| compound | symmetry | theory | result |
|---|---|---|---|
| Zn$_2$Co$_4$Fe$_2$C | I4/mmm | r²SCAN | permittivity at 633 nm (ε1) -2.7; permittivity at 633 nm (ε2) 20 |
| YMg2Pd4Sn | R-3m | r²SCAN | plasma frequency 4.62 eV; rms Fermi velocity 7.45 ×10⁵ m/s; resistivity times mean free path 17.9 ×10⁻¹⁶ Ω m²; lowest plasma frequency 3.68 eV; highest plasma frequency 5.02 eV; resistivity times mean free path along best axis 15.5 ×10⁻¹⁶ Ω m² |